linear response in LDA run on trigonal Sc₆Sn₂O (P3̄m1, #164) finished: maximum Stoner product Iχ_0 = 0.91